Computed values

crystal, symmetry, case, functional, remark, result
hexagonal Ca₅Sb₃, #193, -, r2SCAN+rVV10, without LO-TO splitting, highest phonon wavenumber at q = 0 (without LO–TO splitting) 249 1/cm
orthorhombic TiSn₃O₈, #71, electron carriers, r2SCAN + SOC, -, "Seebeck coefficient (1e+18 cm⁻³ doping, 300 K) -552 μV K⁻¹; Seebeck coefficient (1e+19 cm⁻³ doping, 300 K) -356 μV K⁻¹; Seebeck coefficient (1e+20 cm⁻³ doping, 300 K) -180 μV K⁻¹; Seebeck coefficient (1e+21 cm⁻³ doping, 300 K) -72 μV K⁻¹"
Y3CuSiSe7, P63, -, r²SCAN, -, phonon contribution to the Helmholtz free energy (T = 50 K) 29 meV/atom; phonon contribution to the Helmholtz free energy (T = 100 K) 25 meV/atom; phonon contribution to the Helmholtz free energy (T = 200 K) 3 meV/atom; phonon contribution to the Helmholtz free energy (T = 298 K) -29 meV/atom; phonon contribution to the Helmholtz free energy (T = 600 K) -170 meV/atom; phonon contribution to the Helmholtz free energy (T = 1000 K) -418 meV/atom
C8H8Br2, P21/c, -, r2SCAN+rVV10, -, C a-axis RMS displacement at 298 K 0.153 Å; square root of the b-axis mean-square displacement of C at 298 K 0.168 Å; rms displacement of C along c at 298 K 0.165 Å; H a-axis RMS displacement at 298 K 0.232 Å; square root of the b-axis mean-square displacement of H at 298 K 0.270 Å; rms displacement of H along c at 298 K 0.267 Å
monoclinic SrCuCoF₆, #5, -, r2SCAN+U and HSE06, -, max. polar LO freq. 524 1/cm
orthorhombic TiPtSi, #62, hole carriers, r2SCAN + SOC, "The undoped crystal's own electrons and holes change the coefficient by 10 μV/K or more up to 10²¹ per cm³ at 300 K, up to 10²¹ at 600 K and up to 10²¹ at 900 K, and the second set's often at heavier doping and lower temperature too. Those values hang on the overlap, and on giving electrons and holes the same relaxation time. HSE06 gives these bands no gap", "Seebeck coefficient (1e+18 cm⁻³ doping, 600 K) 14 μV K⁻¹; Seebeck coefficient (1e+19 cm⁻³ doping, 600 K) 14 μV K⁻¹; Seebeck coefficient (1e+20 cm⁻³ doping, 600 K) 22 μV K⁻¹; Seebeck coefficient (1e+21 cm⁻³ doping, 600 K) 56 μV K⁻¹"
cubic Sc₂Ir, #227, -, r²SCAN, -, pressure shift rate of the highest-frequency vibrational mode 3.1 cm-1/GPa; mode gamma of the highest-energy phonon 1.30; minimum of −∂ln ωi/∂ln V over modes with ωi ≥ 50 cm-1 0.6; K0 122 GPa
orthorhombic Rb₃AuGe₄, #59, -, r²SCAN, -, "maximum phonon frequency 264 1/cm; arithmetic mean of the phonon frequencies 103 1/cm; θD (from mean phonon frequency) 198 K; maximum phonon gap 56 1/cm; zero-point energy (ZPE) 19.2 meV/atom; constant-volume specific heat (Cv, 298 K) 0.261 J/(g K)"